With HSEsol, we obtain for Mg24IrN15 (No. 148) a magnetic moment per atom of 0.00 μB/atom.

With r2SCAN+rVV10, we obtain for Cd4Te2SeS (No. 121) a magnetic moment per atom of 0.00 μB/atom.

With r²SCAN, we obtain for La2ScAlO6 (No. 14) a magnetic moment per atom of 0.00 μB/atom.

With r²SCAN, we obtain for AuBe7Si (No. 164) a magnetic moment per atom of 0.00 μB/atom.

Calculations on MgHfO3 (R3c) with r2SCAN+U yield a magnetic moment per atom of 0.00 μB/atom.

With r2SCAN+D4, we obtain for ScTe2 (No. 164) a magnetic moment per atom of 0.00 μB/atom.

With r²SCAN, we obtain for HfNi10ZnAl8 (No. 87) a magnetic moment per atom of 0.00 μB/atom.

Calculations on Th2B2O7 (No. 2) with HSE yield a magnetic moment per atom of 0.00 μB/atom.

With r²SCAN, we obtain for SrSnN2 (P4/nmm) a magnetic moment per atom of 0.00 μB/atom.

Calculations on Mo6Ni6C (No. 227) with r²SCAN yield a magnetic moment per atom of 0.00 μB/atom.

With r²SCAN, we obtain for BeO (No. 223) a magnetic moment per atom of 0.00 μB/atom.

Calculations on Ti3Sn2W2O16 (Aea2) with r2SCAN+rVV10 yield a magnetic moment per atom of 0.00 μB/atom.

With r²SCAN, we obtain for InAl2P3 (No. 36) a magnetic moment per atom of 0.00 μB/atom.

With r²SCAN, we obtain for Zr4V2W3Re3 (No. 166) a magnetic moment per atom of 0.00 μB/atom.

With r²SCAN, we obtain for Y3GaS2 (No. 71) a magnetic moment per atom of 0.00 μB/atom.

Calculations on ordered Ba0.2Sr0.8O (No. 194) with r2SCAN+rVV10 yield a magnetic moment per atom of 0.00 μB/atom.

With r²SCAN, we obtain for Mn4TiN5 (I4/mmm) a magnetic moment per atom of 0.00 μB/atom.

With r2SCAN+rVV10, we obtain for Cs4Na3CaSbTe3 (No. 129) a magnetic moment per atom of 0.00 μB/atom.

Calculations on Ti5N4 (P-3m1) with r²SCAN yield a magnetic moment per atom of 0.00 μB/atom.

With r²SCAN, we obtain for W3SeF16 (No. 1) a magnetic moment per atom of 0.00 μB/atom.

With r2SCAN+rVV10, we obtain for Rb3SbTe4 (Pnma) a magnetic moment per atom of 0.00 μB/atom.

Calculations on Ir4Cu2Ga9 (No. 116) with r²SCAN yield a magnetic moment per atom of 0.00 μB/atom.

With r²SCAN, we obtain for Ti3W2Si3C (P63/mcm) a magnetic moment per atom of 0.00 μB/atom.

With HSE, we obtain for LiIO3 (Pnma) a magnetic moment per atom of 0.00 μB/atom.